DFT results

Calculations on AlAg<sub>2</sub>AsSe<sub>4</sub> [No. 82] with r2SCAN+rVV10 yield an electron effective mass for density of states calculations of 1.2 m₀, an effective density of states in the conduction band at room temperature of 3.3e+19 cm⁻³, a ΔE to next CB of 0.44 eV, a m<sub>h</sub> of 0.67 m₀, a density-of-states mass m<sub>d</sub>* for holes of 1.6 m₀ and an effective density of states in the valence band at room temperature of 5.3e+19 cm⁻³.

Calculations on SnPbCd<sub>2</sub>Rb<sub>4</sub> [No. 38] with r²SCAN yield an electron effective mass for density of states calculations of 0.64 m₀, an effective density of states in the conduction band at room temperature of 1.3e+19 cm⁻³, a ΔE to next CB of 0.31 eV, a m<sub>h</sub> of 1.1 m₀, a density-of-states mass m<sub>d</sub>* for holes of 1.3 m₀ and an effective density of states in the valence band at room temperature of 3.8e+19 cm⁻³.

With r²SCAN, we obtain for Rb2SrCd2O4 [C2/m] an electron effective mass for density of states calculations of 0.47 m₀, an effective density of states in the conduction band at room temperature of 8.1e+18 cm⁻³, a ΔE to next CB of 2.38 eV, a m<sub>h</sub> of 4.2 m₀, a density-of-states mass m<sub>d</sub>* for holes of 9.5 m₀ and an effective density of states in the valence band at room temperature of 7.3e+20 cm⁻³.

With r²SCAN, we obtain for Ra<sub>2</sub>HIO<sub>6</sub> [No. 8] an electron effective mass for density of states calculations of 0.55 m₀, an effective density of states in the conduction band at room temperature of 1e+19 cm⁻³, a ΔE to next CB of 2.84 eV, a m<sub>h</sub> of 8.8 m₀, a density-of-states mass m<sub>d</sub>* for holes of 9.0 m₀ and an effective density of states in the valence band at room temperature of 6.8e+20 cm⁻³.